When the Li_i–Y_Hf pair in baddeleyite-type hafnia (charge +1, spin 1/2, about C1 symmetry, nucleus: O with 2 Hf at 2.10 to 2.23 Å and 1 Y at 2.28 Å, with the most spin) is calculated with HSE06 (remark: a lower, rearranged state exists), the ¹⁷O A-tensor eigenvalue of smallest magnitude is 75.7 MHz, the principal component of A(¹⁷O) with the second-largest magnitude is 76.8 MHz, the ¹⁷O principal hyperfine coupling constant (largest in magnitude) is -284 MHz and the core-polarisation term of the isotropic ¹⁷O HFCC is 102 MHz.

We ran r²SCAN+rVV10 on the band of the O-H stretch of hydrogen-bonded OH bonded to Si (mixed with the antisymmetric C-H stretch of CH3 bonded to N; C-H stretch of CH3 bonded to N; the lower in wavenumber of 2 such; one mode per cell) at the reacting site after the step O-H* + Mo(NMe2)4 → O-Mo(NMe2)3* + HNMe2 on low-cristobalite SiO2(101) (single-silanol coverage: 4.9 nm⁻²) (1.6 nm² supercell) (remark: such values missed their lab check in r2SCAN+rVV10; the product may have lower forms) and found that its harmonic normal-mode frequency is 3015 1/cm and its harmonic wavenumber after deuteration (H → D) is 2209 1/cm.